r2SCAN+rVV10 predicts that ordered La3PTe0.5Se1.5 (C2/m) has a resistivity times mean free path along worst axis of 35.5 ×10⁻¹⁶ Ω m². r²SCAN gives MgNi9In2 (R-3m) a resistivity times mean free path along worst axis of 19.2 ×10⁻¹⁶ Ω m² and a spin polarisation of current of 35 %. r²SCAN predicts that Ru2CrGe (P4/mmm) has a resistivity times mean free path along worst axis of 47.7 ×10⁻¹⁶ Ω m². r²SCAN gives ScFeAl (Imma) a resistivity times mean free path along worst axis of 19.0 ×10⁻¹⁶ Ω m² and a spin polarisation of current of 51 %. r²SCAN gives Ca3Ag3Zn2 (Cmcm) a resistivity times mean free path along worst axis of 33.6 ×10⁻¹⁶ Ω m². r²SCAN predicts that Mg5In8Sn (I-4) has a resistivity times mean free path along worst axis of 24.4 ×10⁻¹⁶ Ω m². r²SCAN predicts that Y4Ir3Ga (Pmm2) has a resistivity times mean free path along worst axis of 60.0 ×10⁻¹⁶ Ω m². r²SCAN gives SmCoAsO (P4/nmm) a resistivity times mean free path along worst axis of 929 ×10⁻¹⁶ Ω m² and a spin polarisation of current of 40 %. r²SCAN predicts that Ag2SnBi (P4/mmm) has a resistivity times mean free path along worst axis of 14.2 ×10⁻¹⁶ Ω m². r²SCAN predicts that UMnAl2 (Cmcm) has a resistivity times mean free path along worst axis of 27.2 ×10⁻¹⁶ Ω m² and a spin polarisation of current of -5 %. r²SCAN predicts that TiFe2P2 (P-3m1) has a resistivity times mean free path along worst axis of 22.3 ×10⁻¹⁶ Ω m². r²SCAN gives Mo2Co3Ir3 (Pm) a resistivity times mean free path along worst axis of 27.3 ×10⁻¹⁶ Ω m².